Computed values

NbS3SeW [P3m1], neutral Se vacancy defect (site 1 of 2), supercell of 48 atoms / GFN1-xTB (tight binding) (remark: doubtful: it relaxed to a cell whose proportions differ from the given one's by over 8%) / density of states within about 0.4 eV of the Fermi level: 0.539 states/eV per atom
IrMoV2 [Fm-3m], Pt replacing Ir, 1/8 substitution / OFR2 / density of states within about 0.4 eV of the Fermi level: 1.171 states/eV per atom
AgGaSc [P31m], Cu replacing Ag (next to 3 Ga and 6 Sc), 1/9 substitution / BEEF-vdW / density of states within about 0.4 eV of the Fermi level: 0.617 states/eV per atom
CrGa3Rh4 [R-3m], neutral Rh vacancy defect (14-fold site), supercell of 32 atoms / DFT (LDA) / density of states within about 0.4 eV of the Fermi level: 0.646 states/eV per atom / spin polarisation near the Fermi level: 52.07 % / net spin moment of the cell: 13.14 μB / largest spin moment on one atom: 3.228 μB
Al5Cu2Ni2Ru [Amm2] / DFT-PBEsol / density of states within about 0.4 eV of the Fermi level: 0.306 states/eV per atom / shear modulus (Hill average): 73.10 GPa / Young's modulus (Hill average): 191.3 GPa / Poisson's ratio (Hill average): 0.308 / longitudinal speed of sound in a polycrystal: 6.418 km/s / transverse speed of sound in a polycrystal: 3.378 km/s
Nb2SnTi [P42/mmc], neutral Sn on the Nb site, supercell of 32 atoms / DFT-PBEsol (remark: doubtful: the average over energy may be far from the value at the Fermi level itself, and can even change the other way) / density of states within about 0.4 eV of the Fermi level: 1.052 states/eV per atom
Hf2ZrNbS8 [Pm] / HISS+SOC / density of states within about 0.4 eV of the Fermi level: 0.214 states/eV per atom
Pt3Te8V [P-3m1], Hf replacing Pt (site 2 of 2), 1/9 substitution / rVV10 / density of states within about 0.4 eV of the Fermi level: 0.540 states/eV per atom / spin polarisation near the Fermi level: 38.52 % / net spin moment of the cell: 5.024 μB / largest spin moment on one atom: 1.877 μB
Pt2PdAl [P4/mbm], Ga substituting for Al, 1 in 8 / DFT-PBEsol / density of states within about 0.4 eV of the Fermi level: 0.621 states/eV per atom
Ag2Ca3Zn7 [C2/m], neutral Ca on the Ag site, supercell of 36 atoms / HSE12s / density of states within about 0.4 eV of the Fermi level: 0.386 states/eV per atom
GaNiSn [F-43m] / DFT (LDA) / density of states within about 0.4 eV of the Fermi level: 0.369 states/eV per atom
Mg5Ni [P-62m], neutral Mg vacancy defect (next to 9 Mg and 3 Ni), supercell of 36 atoms / MN12-SX / density of states within about 0.4 eV of the Fermi level: 0.378 states/eV per atom
GaY3Zn2 [P4/mmm], neutral Zn vacancy defect, supercell of 24 atoms / OFR2 / density of states within about 0.4 eV of the Fermi level: 0.807 states/eV per atom
AgBi4La2Rh [P-4m2], neutral La on the Ag site, supercell of 32 atoms / DFT (r2SCAN) / density of states within about 0.4 eV of the Fermi level: 0.576 states/eV per atom
NScTi [Pnma], neutral N vacancy defect, supercell of 24 atoms / DFT (r2SCAN) / density of states within about 0.4 eV of the Fermi level: 0.795 states/eV per atom
Pt3Si2Sr [P63/mmc], Ir replacing Pt (7-fold site), 1/18 substitution / DFT-PBEsol (remark: doubtful) / density of states within about 0.4 eV of the Fermi level: 0.422 states/eV per atom